DFT results

As2MoV(011) slab in Pmc21, slab: large by learned potential, on a structure that it relaxed and DFT didn't => MLIP adsorption energy of H2O at the MLIP-relaxed geometry, without DFT relaxation -0.92 eV, MLIP adsorption energy of NH3 at the MLIP-relaxed geometry, without DFT relaxation -1.28 eV, ΔΔE_ads(H2O − NH3) (relaxed and evaluated with the same ML potential, not DFT-relaxed) 0.361 eV